Simulation summary

AlSI (P2/c); HSE06; calculated VBM–CBM gap: 4.32 eV
Li3Fe3Sb2O12 (P1); r2SCAN; calculated VBM–CBM gap: 0.66 eV
CrI3O9 (P63); r2SCAN; calculated VBM–CBM gap: 2.60 eV
Rb2PtAs2 (Cmcm); HSE06; calculated VBM–CBM gap: 1.27 eV
RbPdF3 (Pm-3m); HSE06; calculated VBM–CBM gap: 3.62 eV
AgBiS2 (P63/mmc); HSE06; calculated VBM–CBM gap: 1.28 eV; vs measured: AgBiS2 (phase not stated): optical gap 0.9 eV (reflectivity)
CaHfO3 (R3c); HSE06; calculated VBM–CBM gap: 6.40 eV
cesium copper rhodium bromide Cs2CuRhBr6 (Fm-3m); DD-r2SCANH with spin-orbit coupling; calculated VBM–CBM gap: 0.84 eV
Bi2RbIF6 (Cmmm); DD-r2SCANH with spin-orbit coupling; calculated VBM–CBM gap: 4.74 eV
K2ZnBi2 (Ibam); HSE06; calculated VBM–CBM gap: 0.52 eV
MnP-type RuP; PBE; calculated VBM–CBM gap: 0.00 eV
Pm2O3 (C2/m); HSE06 (remark: 4f levels left out); calculated VBM–CBM gap: 5.24 eV
lithium bismuth oxide Li7BiO6 (R3); r2SCAN; calculated VBM–CBM gap: 2.73 eV
barium iron tungsten oxide Ba2FeWO6 (P-6m2); r2SCAN+U; calculated VBM–CBM gap: 0.77 eV
NaPH2 (Fddd); HSE06; calculated VBM–CBM gap: 3.39 eV
Tl2RbSbF6 (P1); r2SCAN+rVV10; calculated VBM–CBM gap: 3.98 eV
cesium manganese telluride Cs3Mn6Te8 (C2); PBE; calculated VBM–CBM gap: 0.00 eV
Be3BrF5 (P1); HSE06; calculated VBM–CBM gap: 7.12 eV
manganese telluride MnTe (P4/nmm); HSE06; calculated VBM–CBM gap: 2.12 eV; vs measured: MnTe (NiAs type, P63/mmc): optical gap 1.3 eV (approximate value)
RbClO4 (P21/m); HSE06; calculated VBM–CBM gap: 7.78 eV
K3BSe3 (R3m); HSE06; calculated VBM–CBM gap: 2.80 eV
rubidium thallium gallium telluride Rb2TlGaTe4 (I-42m); HSE06 with spin-orbit coupling; calculated VBM–CBM gap: 0.93 eV
thallium titanium fluoride Tl2TiF6 (P-3m1); HSE06; calculated VBM–CBM gap: 5.12 eV
KGd4O2N3 (R-3m); r2SCAN; calculated VBM–CBM gap: 0.00 eV
manganese nickel gold antimonide Mn2NiAuSb2 (I-42d); r2SCAN; calculated VBM–CBM gap: 0.00 eV
AcKSiS4 (P21/m); HSEsol; calculated VBM–CBM gap: 3.68 eV
silver palladium chromium fluoride AgPdCrF6 (R3); r2SCAN+U+rVV10; calculated VBM–CBM gap: 1.95 eV
BaSrHg2O4 (Pnnm); HSE06; calculated VBM–CBM gap: 3.97 eV
RhAsTe (P213); r2SCAN; calculated VBM–CBM gap: 0.71 eV
PdTeBrCl (P-1); r2SCAN+rVV10; calculated VBM–CBM gap: 1.00 eV
alpha-TiNI (Pmmn); HSE06+D3; calculated VBM–CBM gap: 0.48 eV
TlGa4P5 (I-4); HSE06; calculated VBM–CBM gap: 2.10 eV